Simulation summary

Calculations on the reaction Ru(C2H5)Cp(CO)2* → Ru(cyclo[CCHCHCHCH])(C2H5)(CO)2* + H* on Ru(10-15) precovered with 4.1 C2H5 per nm² (A = 1.69 nm²) with harmonic transition-state theory on RPBE//rev-vdW-DF2 (remark: the barrier may be far too high, as the path may not begin at the reactant's lowest pose; any barrier to entering the layer is left out; may be too fast, as any rise to the separated fragments isn't counted) yield a common logarithm of the reaction probability per surface collision from the gas phase at 300 °C, layer blocking not included of -28.9. With harmonic transition-state theory on rev-vdW-DF2, we obtain for the dissociation of adsorbed Zn(C₂H₅)₂ into adsorbed Zn(C₂H₅) and adsorbed C₂H₅ on Mo(110) bearing 2.3 acetylacetonate ligands per nm² (1.75 nm² cell, acac: acetylacetonate) (remark: this method missed its lab check on clean surfaces' barriers; the layer has a lower arrangement that the search missed; may be too fast, as any rise to the separated fragments isn't counted) a common logarithm of the reaction probability per surface collision from the gas phase at 300 °C, layer blocking not included of 0.0. With harmonic transition-state theory on optB88-vdW//rev-vdW-DF2, we obtain for the loss of one I atom from adsorbed CH₃CH₂I to the Rh(111) surface, leaving C₂H₅* and I*, at a fluorine precoverage of 9.9 atoms per nm² (A = 1.01 nm²) (remark: the same calculation in rev-vdW-DF2 missed its lab check on clean surfaces' barriers; any barrier to entering the layer is left out) a common logarithm of the reaction probability per surface collision from the gas phase at 300 °C, layer blocking not included of 0.0.